AgEu$_{4}$As [Cmmm, no. 65] by r2SCAN+SOC -> largest local magnetic moment (spin contribution) 6.652 μB, largest magnitude of the atomic orbital moment μ$_{L}$ 0.213 μB
Zr2Ga [P63/mmc] by vdW-DF-C09 -> near-Fermi-level density of states (DOS, window half-width ≈ 0.2 eV) 0.943 states/eV per atom
Nb$_{2}$SrBa$_{3}$O$_{9}$ [P$\bar{3}$m1, no. 164], under biaxial strain of -4.5% in the (10$\bar{1}$0) plane by SevenNet-0 (machine-learned potential) -> strain energy 31.51 meV atom⁻¹, average in-plane stress (σ$_{xx}$ + σ$_{yy}$)/2 (tensile > 0) -7.045 GPa
Mg3AuN [Pm-3m] by rev-vdW-DF2 -> ΔE$_{f}$ -0.60 eV/atom
beta-BiAsO$_{4}$ by SevenNet-l3i5 (machine-learned potential) (remark: without LO-TO splitting) -> highest optical phonon frequency at Γ 749 cm^-1
Al$_{3}$Ga$_{2}$P$_{3}$As$_{2}$ [R3m, no. 160], under biaxial strain of +0.5% in the (0001) plane by PBEsol (remark: doubtful) -> direction-averaged optical dielectric constant 9.970, direction-averaged n(0) 3.158
Pb2Zn2SSe3 [Pm] by r2SCAN (remark: doubtful: it relaxed to a cell whose proportions differ from the given one's by over 8%) -> volume 25.8 Å^3/atom
Ba3FeBi2O9 [P-3m1], at 1.5 GPa by r2SCAN -> relative volume variation -1.085 %